Simulation summary

compound  case  method  remark  result
rupture of the Si-N bond of Si(OH)3-NHSi(OH)3 (cluster model of silicon nitride) in aqueous solution by the anion HO2⁻ with its O-O bond kept  3 further explicit waters, etchant at 1 mol/L, associative path  PBE0-D3(BJ)/SMD//B3LYP-D4  this method missed its lab check; the change with temperature is unreliable; ωB97M-V's Si-N barriers are far below those from measured etch rates  log10 of the Eyring rate constant per bond (s⁻¹) at 80 °C and 1 M etchant 5.6
cleavage of the SiHF-Si back bond (the Si-Si bond) by aqueous HF2⁻ and NH4⁺ on an edge of a ten-atom Si cluster capped with H, representing a Si(100) face  3 further explicit waters, etchant at 1 mol/L, its parts already together, associative path  r²SCAN-D4/SMD//B3LYP-D4  this method missed its lab check; the change with temperature is unreliable  per-bond log10 TST rate (rate in s⁻¹) for 1 M preassociated etchant at T = 80 °C 2.6
the aqueous cleavage of the Ge-Si bond of Ge(SiH3)2(OH)-SiH3 (a cluster model of SiGe) by acid hydrolysis with H3O⁺  3 further explicit waters, etchant at 1 mol/L, direct path with no adduct  LC-ωPBE-D3(BJ)/SMD//B3LYP-D4  this method missed its lab check; the change with temperature is unreliable; probably too high, as the hydronium must stay beside the bond; ωB97M-V's barriers for Ge and SiGe are far above those from measured etch rates  log10 of the Eyring rate constant per bond (s⁻¹) at 80 °C and 1 M etchant -16.9; log10 of the Eyring rate constant per bond (s⁻¹) at 160 °C and 1 M etchant -13.2
aqueous-phase oxidation of Ga(OH)2(H2O)-PH2 (a model cluster for GaP) with H2O2 at the Ga-P bond  3 further explicit waters, etchant at 1 mol/L, multistep oxidation  PBE0-D3(BJ)/SMD//B3LYP-D4  this method missed its lab check; the metal has fewer neighbors than in many solids, so may react far more easily than its film; the metal may hold too few waters; ωB97M-V's barriers on metals are below measured ones  log10 of the Eyring rate constant per bond (s⁻¹) at 25 °C and 1 M etchant -4.2
Si-Cl scission by HF2⁻ (aq., Si(SiH3)3-Cl cluster for post-halogen-etch Si)  6 further explicit waters, etchant at 1 mol/L, associative path  PBE0-D3(BJ)/SMD//B3LYP-D4  this method missed its lab check; the change with temperature is unreliable; rough, as its top isn't a saddle  log10 of the Eyring rate constant per bond (s⁻¹) at 80 °C and 1 M etchant 4.8
aqueous etching reaction in which HF acts with HCl to split the Si–N bond of Si(NH2)2(OH)-NH2 (a model cluster for Si3N4)  3 further explicit waters, etchant at 1 mol/L, its parts already together, associative path  r²SCAN-D4/SMD//B3LYP-D4  this method missed its lab check; the change with temperature is unreliable; ωB97M-V's Si-N barriers are far below those from measured etch rates  per-bond log10 TST rate (rate in s⁻¹) for 1 M preassociated etchant at T = 80 °C 7.8
HCl-mediated Ga–N bond scission in the GaN model cluster GaCl2(H2O)-NHGa(OH)2(H2O) in water  3 further explicit waters, etchant at 1 mol/L, its parts already together, a path on which the metal first binds the new group  LC-ωPBE-D3(BJ)/SMD//B3LYP-D4  this method missed its lab check; the change with temperature is unreliable; the metal has fewer neighbors than in many solids, so may react far more easily than its film; the metal may hold too few waters; ωB97M-V's barriers on metals are below measured ones; forms with a further bridge, which can be much lower, were left out  per-bond log10 TST rate (rate in s⁻¹) for 1 M preassociated etchant at T = 80 °C 1.7
aqueous cleavage of the Si-C bond of Si(OH)2F-CH2SiH3 (a cluster model of SiC or SiCO) by F⁻ with NH4⁺  3 further explicit waters, etchant at 1 mol/L, its parts already together, associative path  ωB97M-V/C-PCM//B3LYP-D4  this method missed its lab check; the change with temperature is unreliable  per-bond log10 TST rate (rate in s⁻¹) for 1 M preassociated etchant at T = 80 °C -10.1
aqueous-phase hydrolysis of the Si–O linkage in Si(CH3)(OH)2-OSi(OH)3, a cluster mimicking a low-dielectric-constant organosilicate, with the assistance of NH3  3 further explicit waters, etchant at 1 mol/L, associative path  LC-ωPBE-D3(BJ)/SMD//B3LYP-D4  this method missed its lab check; the change with temperature is unreliable  log10 of the Eyring rate constant per bond (s⁻¹) at 80 °C and 1 M etchant 0.1
the aqueous cleavage of the Zn-Se bond of Zn(OH)(H2O)2-SeH (a cluster model of ZnSe) by HBr  3 further explicit waters, etchant at 1 mol/L, its parts already together, a path on which the metal first binds the new group  LC-ωPBE-D3(BJ)/SMD//B3LYP-D4  this method missed its lab check; the change with temperature is unreliable; the metal has fewer neighbors than in many solids, so may react far more easily than its film; the metal may hold too few waters; ωB97M-V's barriers on metals are below measured ones  per-bond log10 TST rate (rate in s⁻¹) for 1 M preassociated etchant at T = 80 °C 4.6
OH⁻-mediated Ge–O bond cleavage in the GeF3-OSi(OH)3 cluster model of germanium silicate in aqueous solution  3 further explicit waters, etchant at 1 mol/L, associative path  PBE0-D3(BJ)/SMD//B3LYP-D4  this method missed its lab check; the change with temperature is unreliable  log10 of the Eyring rate constant per bond (s⁻¹) at 80 °C and 1 M etchant 6.7
H3PO4-mediated Si–O bond scission in the SiO2 model cluster SiF3-OSiH3 in water  no further explicit waters, etchant at 1 mol/L, associative path  ωB97M-V/C-PCM//B3LYP-D4  this method missed its lab check; the change with temperature is unreliable  log10 of the Eyring rate constant per bond (s⁻¹) at 80 °C and 1 M etchant 3.2; log10 of the Eyring rate constant per bond (s⁻¹) at 160 °C and 1 M etchant 3.4
HF-mediated Ga–As bond scission in the GaAs model cluster Ga(OH)2(H2O)-AsH2 in water  2 further explicit waters, etchant at 1 mol/L, a path on which the metal first binds the new group  r²SCAN-D4/SMD//B3LYP-D4  this method missed its lab check; the change with temperature is unreliable; the metal has fewer neighbors than in many solids, so may react far more easily than its film; the metal may hold too few waters; ωB97M-V's barriers on metals are below measured ones  log10 of the Eyring rate constant per bond (s⁻¹) at 80 °C and 1 M etchant 3.0
acid hydrolysis of the Si–N bond in the silicon nitride cluster model SiF3-N(SiH3)2 by H3O⁺ in aqueous solution  1 further explicit water, etchant at 1 mol/L, associative path  PBE0-D3(BJ)/SMD//B3LYP-D4  this method missed its lab check; the change with temperature is unreliable; with so few waters the barrier may be far off; ωB97M-V's Si-N barriers are far below those from measured etch rates  log10 of the Eyring rate constant per bond (s⁻¹) at 80 °C and 1 M etchant -2.3; log10 of the Eyring rate constant per bond (s⁻¹) at 160 °C and 1 M etchant -0.9
splitting of the Si(OH)-Si bond by OH⁻ at a (111)-type corner atom of a water-solvated ten-atom silicon cage with dangling bonds saturated by hydrogen  3 further explicit waters, etchant at 1 mol/L, associative path  LC-ωPBE-D3(BJ)/SMD//B3LYP-D4  this method missed its lab check; the change with temperature is unreliable  log10 of the Eyring rate constant per bond (s⁻¹) at 80 °C and 1 M etchant 3.3
the aqueous cleavage of the Sn-O bond of SnF3-OSn(OH)3 (a cluster model of SnO2) by OH⁻  3 further explicit waters, etchant at 1 mol/L, hydrolysis  PBE0-D3(BJ)/SMD//B3LYP-D4  this method missed its lab check; the change with temperature is unreliable; the metal has fewer neighbors than in many solids, so may react far more easily than its film; the metal may hold too few waters; ωB97M-V's barriers on metals are below measured ones; forms with a further bridge, which can be much lower, were left out  log10 of the Eyring rate constant per bond (s⁻¹) at 80 °C and 1 M etchant 2.7
Ge–H oxidation in Ge(SiH3)2(OH)–H (SiGe cluster model) by H2O2(aq)  3 further explicit waters, etchant at 1 mol/L, multistep oxidation  PBE0-D3(BJ)/SMD//B3LYP-D4  this method missed its lab check; the change with temperature is unreliable; ωB97M-V's barriers for Ge and SiGe are far above those from measured etch rates  log10 of the Eyring rate constant per bond (s⁻¹) at 80 °C and 1 M etchant -9.6
NH4⁺-assisted cleavage by F⁻ of the Ge–Si bond in a GeH2(OH)-SiH3 cluster representing SiGe in water  3 further explicit waters, etchant at 1 mol/L, its parts already together, associative path  LC-ωPBE-D3(BJ)/SMD//B3LYP-D4  this method missed its lab check; the change with temperature is unreliable; ωB97M-V's barriers for Ge and SiGe are far above those from measured etch rates  per-bond log10 TST rate (rate in s⁻¹) for 1 M preassociated etchant at T = 80 °C -11.0
the aqueous oxidation of the Si-H bond of Si(SiH3)2F-H (a cluster model of silicon) by ClO⁻  3 further explicit waters, etchant at 1 mol/L, multistep oxidation  LC-ωPBE-D3(BJ)/SMD//B3LYP-D4  this method missed its lab check; the change with temperature is unreliable; only the oxidant's O transfer was searched, and its Cl transfer may be much faster  log10 of the Eyring rate constant per bond (s⁻¹) at 80 °C and 1 M etchant -0.2
the aqueous cleavage of the In-O bond of In(OH)2(H2O)-OZn(OH)(H2O)2 (a cluster model of an oxide of In, Ga, Zn or Sn, such as IGZO or ITO) by F⁻  3 further explicit waters, etchant at 1 mol/L, a path on which the metal first binds the new group  LC-ωPBE-D3(BJ)/SMD//B3LYP-D4  this method missed its lab check; the change with temperature is unreliable; the metal has fewer neighbors than in many solids, so may react far more easily than its film; the metal may hold too few waters; ωB97M-V's barriers on metals are below measured ones; forms with a further bridge, which can be much lower, were left out  log10 of the Eyring rate constant per bond (s⁻¹) at 80 °C and 1 M etchant 6.1
cleavage of Si-O in SiH2(GeH3)-OH by OH⁻ in water, SiH2(GeH3)-OH being a cluster model of SiGe  3 further explicit waters, etchant at 1 mol/L, associative path  ωB97M-V/C-PCM//B3LYP-D4  this method missed its lab check; the change with temperature is unreliable  log10 of the Eyring rate constant per bond (s⁻¹) at 80 °C and 1 M etchant 5.0
OH⁻-mediated Sc–O bond scission in the Sc2O3 model cluster Sc(OH)F(H2O)-OSc(OH)2(H2O) in water  3 further explicit waters, etchant at 1 mol/L, hydrolysis  PBE0-D3(BJ)/SMD//B3LYP-D4  this method missed its lab check; the change with temperature is unreliable; the metal has fewer neighbors than in many solids, so may react far more easily than its film; the metal may hold too few waters; ωB97M-V's barriers on metals are below measured ones; forms with a further bridge, which can be much lower, were left out  log10 of the Eyring rate constant per bond (s⁻¹) at 80 °C and 1 M etchant 7.8
the aqueous cleavage of the Si-C bond of SiF3-CH3 (a cluster model of a low-k organosilicate) by F⁻  6 further explicit waters, etchant at 1 mol/L, associative path  LC-ωPBE-D3(BJ)/SMD//B3LYP-D4  this method missed its lab check; the change with temperature is unreliable  log10 of the Eyring rate constant per bond (s⁻¹) at 80 °C and 1 M etchant -6.2
wet-etch step in which F⁻ cleaves the Si-O bond of Si(C6H5)(OH)2-OSiH3, a cluster representing a low-κ film or a silane monolayer, in aqueous solution  3 further explicit waters, etchant at 1 mol/L, associative path  ωB97M-V/C-PCM//B3LYP-D4  this method missed its lab check; the change with temperature is unreliable  log10 of the Eyring rate constant per bond (s⁻¹) at 80 °C and 1 M etchant 2.8